First-principles data

## Sc$_{2}$TaC$_{2}$ [C2/c]
HSE06 results
density of states within about 0.2 eV of the Fermi level: 0.266 states/eV per atom
shear modulus (Hill average): 120.1 GPa
Young's modulus (Hill average): 285.7 GPa
Poisson's ratio (Hill average): 0.190
longitudinal speed of sound in a polycrystal: 6.805 km/s
transverse speed of sound in a polycrystal: 4.210 km/s

## La3RhS2 [I4/mmm]
r²SCAN results
remark: doubtful
density of states within about 0.2 eV of the Fermi level: 0.788 states/eV per atom

## Hf2TiRu [P4/mmm]
rSCAN results
density of states within about 0.2 eV of the Fermi level: 1.185 states/eV per atom
mean Fermi velocity: 3.035 10⁵ m/s

## InAlPAs [I4$_{1}$md]
MS-PBEl results
density of states within about 0.2 eV of the Fermi level: 0.319 states/eV per atom

## D023 Pd$_{3}$In, ε_[001] = +0.5%, uniaxial
r²SCAN results
remark: doubtful: the average over energy may be far from the value at the Fermi level itself, and can even change the other way
density of states within about 0.2 eV of the Fermi level: 0.357 states/eV per atom

## WTiS$_{2}$Se$_{2}$ [P3m1]
LAK results
density of states within about 0.2 eV of the Fermi level: 0.293 states/eV per atom

## LaIrFeB$_{2}$ [I-4m2]
HSE06 results
density of states within about 0.2 eV of the Fermi level: 0.195 states/eV per atom

## Au4Ni2Li3 [C2/m]
PBEsol results
density of states within about 0.2 eV of the Fermi level: 0.475 states/eV per atom

## NbW5Mo [Fmm2], +1.5% biaxial strain in the (001) plane
HSE03 results
density of states within about 0.2 eV of the Fermi level: 0.357 states/eV per atom

## BaPt$_{2}$P [I4$_{1}$/amd], +4.5% (110) biaxial strain, out-of-plane dimension fixed
PBEsol results
density of states within about 0.2 eV of the Fermi level: 0.357 states/eV per atom
energy relative to the unstrained cell: 66.39 meV/atom
mean in-plane stress, positive in tension: 8.254 GPa

## iron disilicide [I4/mmm]
optB88-vdW results
density of states within about 0.2 eV of the Fermi level: 0.884 states/eV per atom
mean Fermi velocity: 2.650 10⁵ m/s
spin polarisation near the Fermi level: -54.66 %
largest spin moment on one atom: 0.658 μB

## Zr$_{4}$PdSi$_{4}$ [C2/m]
vdW-DF2 results
density of states within about 0.2 eV of the Fermi level: 0.558 states/eV per atom

## Y4Zn2Al [R-3m]
PBEsol results
density of states within about 0.2 eV of the Fermi level: 1.104 states/eV per atom
shear modulus (Hill average): 24.66 GPa
Young's modulus (Hill average): 63.90 GPa
elastic constant C11: 90.17 GPa
elastic constant C12: 50.19 GPa
elastic constant C13: 22.62 GPa

## NaSn$_{2}$As$_{2}$ [R-3m], ε = +1.5% along [1-100], all other strain components zero
PBEsol results
density of states within about 0.2 eV of the Fermi level: 0.342 states/eV per atom
energy relative to the unstrained cell: 1.357 meV/atom
uniaxial stress, positive in tension: 1.113 GPa

## ZrTa$_{4}$Mo [Amm2], +3% (010) biaxial strain, out-of-plane dimension fixed
WC results
density of states within about 0.2 eV of the Fermi level: 1.361 states/eV per atom

## TaCr$_{5}$ [Cmmm]
PBEsol results
density of states within about 0.2 eV of the Fermi level: 0.606 states/eV per atom

## Sc$_{3}$Ir$_{2}$Ag$_{3}$ [P-62m]
LDA results
density of states within about 0.2 eV of the Fermi level: 0.466 states/eV per atom

## CrV$_{3}$P$_{4}$ [Pm]
HSE06 results
density of states within about 0.2 eV of the Fermi level: 0.367 states/eV per atom

## CrTl [Fd-3m]
HISS results
density of states within about 0.2 eV of the Fermi level: 0.334 states/eV per atom
largest spin moment on one atom: 4.509 μB

## Ni$_{4}$CuSn [C2/m]
r²SCAN results
density of states within about 0.2 eV of the Fermi level: 0.771 states/eV per atom

## NbNi$_{4}$ [I4/m]
LDA results
density of states within about 0.2 eV of the Fermi level: 1.112 states/eV per atom

## Zr3GaC [Cmcm]
LDA results
density of states within about 0.2 eV of the Fermi level: 0.749 states/eV per atom

## Si2Se3 [P-31m], on the lattice of Si2Te3
LDA results
density of states within about 0.2 eV of the Fermi level: 0.558 states/eV per atom

## Cr$_{5}$Fe$_{3}$ [Cmmm]
rVV10 results
density of states within about 0.2 eV of the Fermi level: 1.061 states/eV per atom
spin polarisation near the Fermi level: 32.88 %
largest spin moment on one atom: 1.874 μB

## FeCo$_{3}$Si$_{2}$ [C2/m], P = 10 GPa
r²SCAN results
density of states within about 0.2 eV of the Fermi level: 0.665 states/eV per atom
spin polarisation near the Fermi level: -50.61 %
largest spin moment on one atom: 2.828 μB

## Mo$_{3}$Pt$_{5}$ [Pmm2], ε_[100] = +2.4%, uniaxial
SG4 results
density of states within about 0.2 eV of the Fermi level: 0.878 states/eV per atom

## NbW$_{2}$Re$_{4}$ [I4mm]
SCAN+rVV10 results
density of states within about 0.2 eV of the Fermi level: 0.743 states/eV per atom

## full-Heusler ZrCo2Ga [Fm-3m], +2% biaxial strain in the (001) plane, other dimensions held
PBEsol+SOC results
density of states within about 0.2 eV of the Fermi level: 0.477 states/eV per atom
largest spin moment on one atom: 0.581 μB
largest orbital moment on one atom, in size: 0.022 μB

## PrAuO$_{3}$ [R-3c], at the lattice parameters of PrCuO$_{3}$
PBEsol results
density of states within about 0.2 eV of the Fermi level: 1.276 states/eV per atom
spin polarisation near the Fermi level: 87.76 %
largest spin moment on one atom: 1.788 μB

## Ta$_{2}$Se$_{3}$ [P2$_{1}$/m], +1.5% (001) biaxial strain
PBEsol results
density of states within about 0.2 eV of the Fermi level: 0.387 states/eV per atom
energy relative to the unstrained cell: 4.030 meV/atom
mean in-plane stress, positive in tension: 2.207 GPa

## Pt$_{3}$Ni$_{2}$GeSi$_{4}$ [Amm2]
LDA results
density of states within about 0.2 eV of the Fermi level: 0.445 states/eV per atom

## Ce$_{2}$HfN$_{2}$S$_{2}$ [I4/mmm]
r²SCAN results
density of states within about 0.2 eV of the Fermi level: 1.222 states/eV per atom
spin polarisation near the Fermi level: 97.75 %
largest spin moment on one atom: 0.942 μB